BaSr5S2Se4 in Cm, #8 / DFT-HSE06 / density: 4.321 g/cm³ / mean distance to the nearest neighbour: 3.093 Å / lattice constant a: 22.99 Å / lattice constant b: 4.421 Å / lattice constant c: 7.663 Å / β of the conventional cell: 109.5 °
MgCd3Te4 in P-4m2 / DFT-HSE06 / density: 5.180 g/cm³ / mean distance to the nearest neighbour: 2.825 Å / lattice constant a: 4.628 Å / lattice constant c: 13.05 Å / mean distance from the Cd site to its 4 nearest neighbours: 2.841 Å
KMoCl6 in R-3 / DFT-PBEsol / density: 2.576 g/cm³ / mean distance to the nearest neighbour: 2.432 Å / lattice constant a: 6.557 Å / lattice constant c: 18.07 Å / mean distance from the K site to its 6 nearest neighbours: 3.198 Å
ZrCuAg in P4/nmm, #129 / DFT-r2SCAN / density: 8.383 g/cm³ / mean distance to the nearest neighbour: 2.753 Å / lattice constant a: 3.316 Å / lattice constant c: 9.462 Å / mean distance from the Cu site to its 14 nearest neighbours: 2.995 Å
Pb2Si3 in R-3m, #166 / DFT-r2SCAN / density: 5.981 g/cm³ / mean distance to the nearest neighbour: 2.525 Å / lattice constant a: 4.276 Å / lattice constant c: 52.45 Å / mean distance from the Pb site to its 4 nearest neighbours: 2.691 Å
MgGa2Si2 in I4/mmm / DFT-r2SCAN / density: 3.937 g/cm³ / mean distance to the nearest neighbour: 2.621 Å / lattice constant a: 4.262 Å / lattice constant c: 10.21 Å / mean distance from the Si site to its 8 nearest neighbours: 2.768 Å
Heusler TiCo2Al / DFT-r2SCAN / density: 6.563 g/cm³ / mean distance to the nearest neighbour: 2.511 Å / lattice constant a: 5.799 Å / mean distance from the Co site to its 8 nearest neighbours: 2.511 Å [experiment: a = 5.847 Å (L2_1 (Heusler))]
TaNiSb in P63/mmc, #194 / DFT-r2SCAN / density: 12.38 g/cm³ / mean distance to the nearest neighbour: 2.654 Å / lattice constant a: 4.467 Å / lattice constant c: 5.609 Å / mean distance from the Ta site to its 14 nearest neighbours: 2.917 Å
HfPt2S4Se2 in P-3m1 / r²SCAN+rVV10 / density: 7.461 g/cm³ / mean distance to the nearest neighbour: 2.474 Å / lattice constant a: 3.625 Å / lattice constant c: 16.71 Å / mean distance from the Pt site to its 6 nearest neighbours: 2.450 Å
In2SiGeO7 in P21 / DFT-HSE06 / density: 5.396 g/cm³ / mean distance to the nearest neighbour: 1.751 Å / lattice constant a: 4.834 Å / lattice constant b: 10.41 Å / lattice constant c: 5.451 Å / β of the conventional cell: 96.91 °
HfAu2 in I4/mmm / DFT-r2SCAN / density: 17.27 g/cm³ / mean distance to the nearest neighbour: 2.897 Å / lattice constant a: 3.554 Å / lattice constant c: 8.713 Å / mean distance from the Hf site to its 10 nearest neighbours: 2.904 Å [experiment: a = 3.52 Å (MoSi2 type)]
LuSbO4 in P21/c, #14 / DFT-r2SCAN / density: 7.875 g/cm³ / mean distance to the nearest neighbour: 2.004 Å / lattice constant a: 5.814 Å / lattice constant b: 4.859 Å / lattice constant c: 5.726 Å / β of the conventional cell: 109.9 °